DFT results

Calculations on KO<sub>6</sub>YZr<sub>2</sub> (space group No. 123) with TPSS (remark: doubtful: it includes the strain energy of another functional's geometry) yield a ΔE<sub>f</sub> of -3.15 eV/atom.

In experiments on LaTl3 (Pm-3m), the formation enthalpy is -43.27 kcal/mol (AuCu3 type, 298 K, DTA). With r²SCAN, we obtain for AuCu3-type LaTl<sub>3</sub> (remark: doubtful: it includes the strain energy of another functional's geometry) a ΔE<sub>f</sub> of -0.44 eV/atom.

Calculations on Pb2AlTaO6 (space group P4/mmm) with PBEsol yield a ΔE<sub>f</sub> of -2.31 eV/atom.

With PBE, we obtain for a sheet of CoTe2 (-1% biaxial strain in its plane) a vacuum work function of 4.88 eV.